Computed values

With HSE06 at r2SCAN's lattice, we obtain for substitutional Al complexed with Ni in an interstitial position in silicon-I (Cs-symmetric defect, net charge -1) a mean distance from Al to 2 Si neighbours (for the defect's Al, 64-site cell, one k-point) of 2.393 Å.